Computed values

Compound, Symmetry, Case, Functional, Remark, Result
TiVZn₄, P4/mmm, "(110) surface, 5.8 Å film", r²SCAN, "doubtful: the cells may be in different spin or electronic states, so their differences needn't come from the stated change", electron work function 4.23 eV
ordered MoS₀.₅Te₁.₅, P3m1, "neutral molybdenum-site vacancy (site 4 of 4), 36-atom cell, from the pure elements", r²SCAN+rVV10, -, formation energy 3.50 eV
Mn3Co7, P4/mmm, "(101) surface, 7.2 Å film", HSE, "not the ground state; doubtful: the run may have ended in a false, metastable or unconverged electronic or spin state", magnetic moment 2.39 Bohr magnetons per atom
BrFILa, R3m, "substitutional chlorine impurity at the iodine site, 1 in 7", r²SCAN+D3(BJ), -, energy of substitution -0.92 eV
PtS, P4₂/mmc, "substitutional tin impurity at the sulfur site, 1 in 16", optB86b-vdW, "doubtful: the moment doesn't fit the electron count, so bands are partly filled on this k-mesh", net spin magnetic moment per cell 1.156 Bohr magnetons; maximum local spin moment 0.181 Bohr magnetons
AsSc₂Se, R-3m, -, OFR2, -, density of states within about 0.4 eV of the Fermi energy 0.427 states/eV per atom
Br₂H₂O₂PbSr, Cm, -, HSE, -, V/N 20.0 Å^3/atom
ordered Cs₀.₅Rb₁.₅LiSb, Pm, -, PBE0, -, strong-absorption onset (α = 10 μm⁻¹) 2.797 eV; optical reflectance for 589 nm light 20.94 %; n(589 nm) 2.687; k at 589 nm 0.009; n(193 nm) 1.116; k at 193 nm 1.105
Co₅Ni₂, C2/m, "(001) surface, 16.2 Å film", HSE, doubtful, electron work function 4.21 eV
Ag₂Fr₂HfSe₄, C2, -, GGA-PBEsol, -, calculated widest DOS gap near the Fermi level EF 1.616 eV; calculated energy separation between the highest filled and lowest empty states 1.616 eV
La4Te7, Cmm2, -, r²SCAN, -, unit cell dimension a 8.982 Å; lattice parameter b 8.982 Å; lattice parameter c 9.278 Å
GeMgN₂, I-42d, "(110) surface, 8.3 Å film", revTPSS, -, CBM depth below vacuum 3.38 eV
NbPd6Cu, P4/mmm, -, DFT-LDA, -, density of states within about 0.4 eV of the Fermi energy 0.771 states/eV per atom
BiSc₂Te, R-3m, -, r²SCAN, -, density of states within about 0.2 eV of the Fermi energy 0.560 states/eV per atom; average Fermi velocity 4.701 10⁵ m/s
Ga₂Hf₅Sb, Fmmm, "substitutional arsenic impurity at the antimony site, 1 in 4", r²SCAN+SOC, doubtful: it includes the strain energy of another functional's geometry, energy of substitution -0.54 eV
Y5IrZn4, P4/mmm, "(110) surface, 9.9 Å film", HSE, doubtful: it includes the strain energy of another functional's geometry, surface formation energy 1.16 J/m2
NbNi₂, I4/mmm, "(001) surface, 3.9 Å film", WC, doubtful: it includes the strain energy of another functional's geometry, surface formation energy 2.71 J/m2
ordered Ag₂Te₀.₅Se₀.₅S₂, Cm, -, WC, doubtful: it includes the strain energy of another functional's geometry, mixing enthalpy with respect to I4/m Ag₄TeSe₅ and I4/m Ag₄TeS₅ 5.043 meV per atom
BFeIr, Fdd2, "(010) surface, 9.7 Å film", HSE, -, electron work function 5.22 eV
ordered Hf₀.₂Zr₀.₈Se₁.₄Te₀.₆, P3m1, "neutral hafnium-on-zirconium antisite defect (site 2 of 4), 45-atom cell", r²SCAN+D3(BJ), -, density of states within about 0.4 eV of the Fermi energy 0.192 states/eV per atom
AuTe₄Y₅, I4/m, "(001) surface, 12.1 Å film", r²SCAN, doubtful, density of states within about 0.2 eV of the Fermi energy 0.496 states/eV per atom
Pd3Cu2In, Cmmm, -, r²SCAN, -, V/N 14.5 Å^3/atom
AgScSe₂, P-3m1, "(10-10) surface, 13.4 Å film", GGA-PBEsol, -, surface formation energy 0.59 J/m2
CdCu₂GeS₃Se, Cm, "(010) surface, 11.7 Å film", HSE, -, CBM depth below vacuum 4.27 eV